First-principles data

Crystal; Symmetry; System; Functional; Remark; Result
Pd_2 adsorbed on the (2×1) O/W(110) surface with 0.50 ML O in triply coordinated sites; -; lowest form found, unreacted with the surface; r2SCAN+rVV10; this method missed its lab check; "binding energy per atom against isolated adatoms (positive if bound) 0.07 eV; energy to detach one atom as an isolated adatom 0.13 eV; binding energy per atom against free atoms (positive if bound) 4.29 eV"
clean TiN(100) surface after addition of 2.8 F/nm²; -; recoil ejection of TiF from the surface, kick along the outward normal to the group TiF as a whole, which has 5 Ti-N bonds to the surface and whose Ti lies 1.82 Å below the highest atom, 0.71 nm² cell at 0 K, one trajectory after a recoil of 8.526 eV; r2SCAN molecular dynamics; -; magnetic moment within the TiF's atomic spheres (at 153.4 fs) 1.97 μB
Nb4N3; I4/mmm; interstitial Pt; optB86b-vdW on r2SCAN geometries; not checked against measurements; solution energy (against bulk Pt) 3.77 eV
HCOOH* → HCO* + OH* on CH2CHCH2-precovered Mo(110) (2.7 CH2CHCH2/nm²); -; 1.12 nm² cell; r2SCAN+rVV10//rev-vdW-DF2; not checked against measurements; reaction energy (each species adsorbed separately) -1.62 eV
aqueous acid etch step on an oxidized Mo nitride surface (cluster MoO2(OH)-NHMoO2OH, Mo-N bond hydrolyzed with H3O⁺); -; 3 further explicit waters, etchant at 1 mol/L, hydrolysis; ωB97M-V/SMD//B3LYP-D4; "this method missed its lab check; the metal has fewer neighbors than in many solids, so may react far more easily than its film; the metal may hold too few waters; ωB97M-V's barriers on metals are below measured ones; forms with a further bridge, which can be much lower, were left out"; "Gibbs energy barrier at 25 °C (largest rise from the reactants or any minimum reached first) 34.6 kJ/mol; log10 of the Eyring rate per bond in s⁻¹ (25 °C, 1 mol/L of etchant) 6.7"
AlNTi2; P63/mmc; MAX-phase structure, in tension along [0001], other stresses relaxed; r²SCAN; -; stiffness of the softest long-wavelength acoustic wave (at 17.5% tensile strain) 44.6 GPa
HCOOH* → CHOH* + O* on Ru(0001) at a DMBD precoverage of 1.3 nm⁻²; -; 1.59 nm² cell, dmbd: 2,3-dimethylbutadiene; rev-vdW-DF2; "this method missed its lab check on clean surfaces' barriers; the clean surface's cell may differ in width"; energy of the transition state less that on the clean surface, both relative to the gas 0.09 eV
(10-10) face of GaN, capped with one F per top-layer Ga and one H per top-layer N, after adsorbing 8.1 HF per nm²; -; 0.99 nm² cell; r2SCAN+rVV10; a rebuilt layer, which a real surface needn't reach; "highest occupied level of the slab's upper half (relative to vacuum) -8.55 eV; lowest unoccupied level of the slab's upper half (relative to vacuum) -5.54 eV"
Ni atom inserted into amorphous In2O3; -; charge +2, mean over cells; r²SCAN; "not checked against measurements; a learned potential made the glass; charge or spin leaves the guest in some cells; an electronic state is unsure"; barrier to migrate 10 Å from its lowest site 2.35 eV
NiCl2* on Si-terminated NiSi2(111) precovered with 15.6 Si*/nm²; -; 1.15 nm² cell; rev-vdW-DF2; "this method missed its lab check on clean surfaces; an adsorbed state may be short-lived; it may split as it lands"; "adsorption energy (negative if bound) -3.17 eV; change in adsorption energy from the clean surface (positive if weaker) 0.01 eV"
Si; -; Sn–S complex (Sn_Si–S_Si), charge +1, spin 1/2, about C3v symmetry, nucleus: Si with 3 Si at 2.34 to 2.35 Å and 1 S at 2.41 Å, with the most spin, mean of 3 alike; PBEsol on HSE06 geometries; "probably depends on the cell's size; the isotropic part lacks core polarization"; "isotropic ²⁹Si hyperfine coupling a -19.4 MHz; axial ²⁹Si hyperfine coupling b (A∥ = a + 2b) -10.4 MHz"
amorphous SiO2 with 4.1 F per nm²; -; "C atom (bonded to 3 H and N; C-N 1.49 Å) of intact adsorbed Hf(NEtMe)4, coverage 0.69 per nm²"; r2SCAN+rVV10; "one small patch, and a learned potential made the glass; the surface is metastable, as it has a lower form"; "bond length C-H 1.09 Å; height above the adsorbate-free surface's top heavy atom 0.6 Å"